First-principles data

At the HSE06 hybrid DFT level, a calcium–hafnium defect pair (CaAl–HfAl) in alpha-aluminum oxide [R-3c] (charge +1, spin 1/2, about C1 symmetry, nucleus: Al with 6 O at 1.80 to 2.01 Å, 1.97 Å from the atom with the most spin) shows a quadrupole coupling eQVzz/h of ²⁷Al of 4.71 MHz, a field-gradient asymmetry η of 0.43, a net spin on the atom (in its Voronoi cell) of -0.007 electrons, a net s spin on the atom (in its PAW sphere) of -0.002 electrons, a net p spin on the atom (in its PAW sphere) of -0.003 electrons and a net d spin on the atom (in its PAW sphere) of -0.002 electrons.
At the harmonic transition-state theory on optB88-vdW//rev-vdW-DF2 level, the reaction MoCp(CO)2* → Mo(CO)2* + (Cp)* on Mo(110) precovered with 11.4 O per nm² (1.75 nm² cell) (remark: the same calculation in rev-vdW-DF2 missed its lab check on clean surfaces' barriers; the layer has a lower arrangement that the search missed; the barrier may be far too high, as the path may not begin at the reactant's lowest pose; the surface itself rearranges; the layer rearranges into a higher form than its reference, and a lower one may exist; the saddle is mainly another motion than the bond's breaking) shows a log10 of the forward rate constant in s⁻¹ (200 °C) of -15.6, a log10 of the forward rate constant in s⁻¹ (300 °C) of -10.3 and a log10 of the forward rate constant in s⁻¹ (400 °C) of -6.6.